DFT results

HfO2 in Pca21, Sr on Hf's site next to Y on Hf's site, charge 0, spin 1/2, about C1 symmetry, nucleus: Hf with 7 O at 2.06 to 2.20 Å, 2.12 Å from the atom with the most spin; PBEsol on HSE06 geometries (remark: a lower, rearranged state exists; the electron may be partly the host's own); integrated spin magnetization in the atom's Voronoi volume -0.013 electrons
α-cristobalite SiO2(101) with 4.9 single silanols per nm², reaction O-Ti(OMe)3* + H2O → O-Ti(OH)(OMe)2* + MeOH (co-reactant's ligand exchange; following O-H* + Ti(OMe)4 → O-Ti(OMe)3* + MeOH; the grafted Ti is bonded to one O and one OH of the surface), 1.63 nm² cell; RPBE//r2SCAN+rVV10 (remark: r2SCAN+rVV10 missed its lab check on barriers); activation energy from the adsorbed state 0.27 eV; transition state energy E_TS referenced to the non-interacting reactants -0.02 eV; reverse barrier from the adsorbed products 0.23 eV; overall barrier height including desorption, max(E_j − E_i) over all states i and later states j 0.27 eV